Computed values

trigonal ordered ZnSe<sub>0.125</sub>Te<sub>0.875</sub> (P3m1) was studied in r²SCAN, where its mean atomic volume equals 28 Å³/atom.

orthorhombic TaVPt<sub>6</sub> (Cmmm) was studied in HSE, where its softest optical mode frequency at q = 0 (negative if unstable) equals 57.57 cm-1.

Within HSE12s, orthorhombic Mn<sub>2</sub>RhB<sub>2</sub> (Cmmm) (shear strain of +1.5% between the [010] and [001] directions) is found to have a calculated E<sub>g</sub> of 0.0 eV.

tetragonal Zr<sub>2</sub>PdNi<sub>3</sub>In<sub>2</sub> (P-4m2) was studied in HSE (remark: doubtful: it includes the strain energy of another functional's geometry), where its ΔH<sub>f</sub> equals -0.6 eV atom⁻¹.

Within r²SCAN, β-tellurium trioxide (at 2 GPa) (remark: without LO-TO splitting) is found to have a top zone-centre optical mode of 868 cm-1.

Within vdW-DF-cx, tetragonal NaKSe (P4/nmm) is found to have a softest optical mode frequency at q = 0 (negative if unstable) of -33.06 cm-1.

rhombohedral GeSb<sub>2</sub>Se<sub>2</sub>Te<sub>2</sub> (R-3m) was studied in r²SCAN, where its softest optical mode frequency at q = 0 (negative if unstable) equals -55.52 cm-1.

Within SCAN+rVV10, MoRh2Al (P4/mmm) is found to have a ΔH<sub>f</sub> of -0.7 eV atom⁻¹.

orthorhombic ordered MgS<sub>0.25</sub>Te<sub>0.25</sub>Se<sub>0.5</sub> (Amm2) was studied in GGA-PBEsol, where its static dielectric constant equals 8.

Within HSE, LaCdZnAl2 (I-4m2) is found to have a mean atomic volume of 22 Å³/atom.

Within r²SCAN, PdZn3 (Cmcm) is found to have a DOS near E<sub>F</sub> (about ±0.2 eV) of 0.302 states/eV per atom.

AlZr2Ti (P4/mmm) was studied in PET-MAD-S 1.6 (machine-learned potential), where its softest optical mode frequency at q = 0 (negative if unstable) equals 118.8 cm-1.

trigonal NaLiHfF<sub>6</sub> (P312) was studied in PET-MAD-S 1.6 (machine-learned potential) (remark: without LO-TO splitting), where its top zone-centre optical mode equals 581 cm-1.

Within GGA-PBEsol, orthorhombic Sc<sub>2</sub>S<sub>2</sub>Te (Immm) is found to have a ΔH<sub>f</sub> of -1.7 eV atom⁻¹.

Within HSE, monoclinic Cd<sub>3</sub>HgZn<sub>2</sub>Se<sub>6</sub> (Cm) is found to have a volumetric mass density of 5.861 g/cm³, a mean nearest-neighbour (NN) spacing of 2.549 Å, a cell parameter a of 18.51 Å, a unit-cell parameter b of 4.231 Å, a unit-cell edge length c of 8.489 Å and a conventional unit cell angle β of 103.2 deg.

monoclinic Cs<sub>2</sub>KLa<sub>3</sub>Te<sub>6</sub> (C2/m) (in the Cs<sub>2</sub>KAc<sub>3</sub>Te<sub>6</sub> lattice) was studied in r²SCAN (remark: without LO-TO splitting), where its top zone-centre optical mode equals 132 cm-1.